| crystal | space group | method | DOS near EF (about ±0.4 eV) [states/eV per atom] |
|---|---|---|---|
| orthorhombic AgAu5Pd2 | Pbam, orthorhombic | r2SCAN+rVV10 | 0.329 |
| monoclinic LaMg9Ca2 | C2/m, monoclinic | r²SCAN | 0.615 |